| crystal | space group | method | result |
|---|---|---|---|
| Ta$_2$FeB$_2$ (tantalum iron boride) | No. 71 | DFT (r2SCAN) | average QTAIM atomic volume of Ta 12.6 Å3; average QTAIM atomic volume of Fe 11.1 Å3; average QTAIM atomic volume of B 9.8 Å3 |
| Sr$_4$Bi$_2$Sb (strontium bismuth antimonide) | No. 122 | r2SCAN+rVV10 | EFG tensor eigenvalue V$_{zz}$ for Sr -1.92 ×10²¹ V/m²; strontium electric field gradient (EFG) asymmetry parameter 0.25; magnitude of the Sr quadrupole coupling constant 14.1 MHz; highest-frequency Sr NQR line 2.34 MHz; EFG tensor eigenvalue V$_{zz}$ for Bi -14.2 ×10²¹ V/m²; bismuth electric field gradient (EFG) asymmetry parameter 0.46 |
| C19H11N3 | P-1 | r2SCAN+rVV10 | splitting of the top two valence bands 0.26 eV |
| Ba$_4$LaPt$_3$O$_{12}$ (barium lanthanum platinum oxide) | No. 12 | DFT (r2SCAN) | EFG tensor eigenvalue V$_{zz}$ for La -6.90 ×10²¹ V/m²; lanthanum electric field gradient (EFG) asymmetry parameter 0.08; magnitude of the La quadrupole coupling constant 34.4 MHz; highest-frequency La NQR line 7.36 MHz |
| olivine-type GaYCaO$_4$ | - | DFT (r2SCAN) | EFG tensor eigenvalue V$_{zz}$ for Ca 3.82 ×10²¹ V/m²; calcium electric field gradient (EFG) asymmetry parameter 0.20; magnitude of the Ca quadrupole coupling constant 3.77 MHz; highest-frequency Ca NQR line 0.805 MHz; EFG tensor eigenvalue V$_{zz}$ for Y 6.69 ×10²¹ V/m²; yttrium electric field gradient (EFG) asymmetry parameter 0.56 |
| Y$_4$RuIr intermetallic | No. 15 | DFT (r2SCAN) | elastic tensor component C$_{44}$ 20.8 GPa; elastic tensor component C$_{55}$ 31.0 GPa; elastic tensor component C$_{66}$ 10.7 GPa; elastic tensor component C$_{15}$ 5.0 GPa; elastic tensor component C$_{25}$ 10.3 GPa; elastic tensor component C$_{35}$ 0.9 GPa |
| Hf2VAl3 | P63/mmc | DFT (r2SCAN) | EFG tensor eigenvalue V$_{zz}$ for Hf 6.82 ×10²¹ V/m²; hafnium electric field gradient (EFG) asymmetry parameter 0.00; magnitude of the Hf quadrupole coupling constant 556 MHz; highest-frequency Hf NQR line 119 MHz; EFG tensor eigenvalue V$_{zz}$ for V 2.24 ×10²¹ V/m²; vanadium electric field gradient (EFG) asymmetry parameter 0.00 |
| Sr2Ag2US6 | C2/m | r2SCAN+rVV10 | average QTAIM atomic volume of Ag 21.1 Å3; average QTAIM atomic volume of Sr 19.1 Å3; average QTAIM atomic volume of U 17.2 Å3; average QTAIM atomic volume of S 30.8 Å3 |
| YNi$_3$P$_2$ (yttrium nickel phosphide) | No. 12 | DFT (r2SCAN) | spectral reflectance R(λ) at 450 nm 41 %; spectral reflectance R(λ) at 550 nm 46 %; spectral reflectance R(λ) at 633 nm 49 %; spectral reflectance R(λ) at 650 nm 50 % |
| PtCuIn intermetallic | No. 129 | DFT (r2SCAN) | DOS at E$_F$ with SOC 0.39 per eV per atom |
| LaMg$_3$Pd$_2$ intermetallic | No. 191 | DFT (r2SCAN) | cell volume per atom 21.3 Å³/atom |
| C$_{16}$H$_{15}$NOS | No. 9 | r2SCAN+rVV10 | m*$_{DOS}$ (electrons) 7.2 m₀; effective density of states at the conduction band edge at 300 K 4.9e+20 per cm³; ΔE to next CB 0.07 eV; effective hole mass 11 m₀; effective hole mass for density of states calculations 10 m₀; effective DOS N$_v$ (T = 300 K) 8.1e+20 per cm³ |
| Y$_7$Ni$_3$ intermetallic | No. 186 | DFT (r2SCAN) | yttrium 4d occupation number per atom 2.1; band center ε_4d − E$_F$ of occupied Y states -1.43 eV; nickel 3d occupation number per atom 8.9; band center ε_3d − E$_F$ of occupied Ni states -1.98 eV |
| AlTlGeS$_3$ | No. 11 | r2SCAN shifted to the HSE06 gap | RI at 589 nm (close to the ab-plane normal) 2.76; index of refraction at 9° to the a-axis for a wavelength of 589 nm 3.58; index of refraction for b-polarized light (589 nm) 3.69 |
| NbNiZn$_2$ intermetallic | No. 123 | DFT (r2SCAN) | ⟨q$_{Bader}$⟩(Nb) 0.61 e; ⟨q$_{Bader}$⟩(Ni) -0.29 e; ⟨q$_{Bader}$⟩(Zn) -0.16 e |
| Ga$_3$Bi$_2$ intermetallic | No. 167 | r2SCAN+rVV10 | band center ε_6p − E$_F$ of occupied Bi states -3.19 eV |